Simulation summary

TiSi₂(001) (Strukturbericht C54, clean surface), surface Ti atom (bonded to 8 Si, and to Cl of the adsorbate; 0.1 Å above the adsorbate-free surface's top heavy atom) beside reacted SiH3Cl (split into SiH3 (on Si and Ti) and Cl (on Ti)), coverage 0.64 per nm² by r2SCAN+rVV10 (remark: the thin slab distorts; the surface is metastable, as it has a lower form; other products may be lower) → shortest Ti–Si bond length 2.62 angstrom, longest Ti–Si bond 2.83 angstrom, Ti–Cl bond length to the adsorbate 2.27 angstrom